| Crystal | Symmetry | Case | measured | Functional | Remark | Surface energy [J/m^2] |
|---|---|---|---|---|---|---|
| Zr2NbCN2 | No. 44 | (0 1 0) surface plane, 6.8 Å film | - | DFT-r2SCAN | - | 1.52 |
| magnesium metasilicate ilmenite | - | (0001) surface plane, 9.1 Å film | - | r2SCAN+rVV10 | doubtful: it includes the strain energy of another functional's geometry | 1.35 |
| rutile titania | No. 136 | (0 0 1) surface plane, 7.4 Å film | TiO2 (rutile, P42/mnm): mean surface energy = 2.2 J/m² (calorimetry) | DFT-PBE | - | 1.59 |
| zirconium oxide | No. 137 | (1 0 0) surface plane, 9.1 Å film | ZrO2 (tetragonal, P42/nmc): mean surface energy = 0.9 J/m² (powder, nanostructure, surface enthalpy, nanocrystalline, area from XRD crystallite size, oxide melt solution calorimetry) | DFT-PBEsol | doubtful: it includes the strain energy of another functional's geometry | 1.51 |
| lanthanum lutetium oxide | No. 156 | (11-20) surface plane, 5.6 Å film | - | MACE-MPA-0 (machine-learned potential) | - | 1.13 |
| Pd-Ni compound PdNi | No. 166 | (10-10) surface plane, 5.3 Å film | - | MEAM (force field) | - | 1.60 |
| titanium monosilicide | No. 65 | (1 0 0) surface plane, 5.4 Å film | - | DFT (LDA) | doubtful: it includes the strain energy of another functional's geometry | 1.97 |
| zinc-blende mercuric telluride | - | (1 1 0) surface plane, 6.9 Å film | - | DFT-r2SCAN | - | 0.17 |
| rock-salt indium(III) nitride | No. 225 | (0 0 1) surface plane, 9.3 Å film | - | CHGNet 0.3.0 (machine-learned potential) | - | 0.20 |
| chalcopyrite AGS | No. 122 | (1 1 0) surface plane, 7.9 Å film | - | PBE+rVV10L | doubtful: it includes the strain energy of another functional's geometry | 0.46 |
| In4AlP3As2 | No. 160 | (11-20) surface plane, 6.2 Å film | - | PET-OMat-S (machine-learned potential) | - | 0.55 |
| ZrTiSi4 (zirconium titanium silicide) | No. 12 | (1 1 0) surface plane, 10.5 Å film | - | SevenNet-0 (machine-learned potential) | - | 1.63 |
| WAlN2 (tungsten aluminum nitride) | No. 156 | (11-20) surface plane, 6.0 Å film | - | PET-OMat-S (machine-learned potential) | - | 1.56 |
| TiGeSi | No. 22 | (1 1 0) surface plane, 8.5 Å film | - | RPBE | doubtful: it includes the strain energy of another functional's geometry | 1.67 |
| FeSi-type ruthenium monosilicide | - | (0 0 1) surface plane, 9.4 Å film | - | DFT-PBEsol | - | 2.39 |
| thorium monoantimonide | No. 225 | (0 0 1) surface plane, 18.9 Å film | - | MACE-MPA-0 (machine-learned potential) | - | 0.65 |
| rock-salt calcium monoselenide | - | (1 1 0) surface plane, 6.3 Å film | - | DFT (LDA) | doubtful: it includes the strain energy of another functional's geometry | 1.06 |
| In3Al2As5 (indium aluminum arsenide) | No. 44 | (1 0 0) surface plane, 4.2 Å film | - | PBE+D3 | doubtful: it includes the strain energy of another functional's geometry | 0.62 |
| InGaAlP3 (indium gallium aluminum phosphide) | No. 44 | (0 1 0) surface plane, 4.0 Å film | - | PET-MAD-S 1.6 (machine-learned potential) | - | 0.69 |
| Y2ScGaN4 (yttrium scandium gallium nitride) | No. 8 | (0 1 0) surface plane, 4.9 Å film | - | PW91 | doubtful: it includes the strain energy of another functional's geometry | 2.31 |
| Zr4CN3 | C2/m | (010) surface, 8.1 Å film | - | DFT-r2SCAN | doubtful: it includes the strain energy of another functional's geometry | 3.02 |
| delafossite silver indium oxide | - | (11-20) surface plane, 8.2 Å film | - | MACE-MPA-0 (machine-learned potential) | - | 0.82 |
| t-hafnium dioxide | - | (1 0 0) surface plane, 10.8 Å film | - | DFT-r2SCAN | doubtful: it includes the strain energy of another functional's geometry | 1.32 |
| RuCoNiSi6 (ruthenium cobalt nickel silicide) | No. 44 | (1 0 0) surface plane, 7.6 Å film | - | DFT-r2SCAN | doubtful: it includes the strain energy of another functional's geometry | 1.66 |